Calculated properties

Task: estimate the r2SCAN + Landauer transport result for N at the (11-23)[1-100] symmetric tilt grain boundary in hcp Ru (interstitial, 3.63 solute atoms per nm²) (remark: this method missed its lab check on pure metals' clean boundaries; may not be converged).
Answer: increase in resistance-area product over the clean boundary -0.017 fΩ m², areal resistance 0.632 fΩ m², R̄ 52.4 % and G/A (Landauer) 0.8291 ×10¹⁵ S/m²

Q: What does r2SCAN + Landauer transport give for O at the asymmetric 35.4° grain boundary (1 -4 1)/(-11 -4 5) (Σ27) in bcc Mo (lowest arrangement found, 6.33 solute atoms per nm²) (remark: this method missed its lab check on pure metals' clean boundaries; the solute changed the boundary's structure)?
A: The increase in resistance-area product over the clean boundary is 0.283 fΩ m², the areal resistance is 1.23 fΩ m², the average probability that an electron coming from the (1 -4 1) grain is reflected is 60.3 %, the average probability that an electron coming from the (-11 -4 5) grain is reflected is 59.7 % and the G/A (Landauer) is 0.4883 ×10¹⁵ S/m².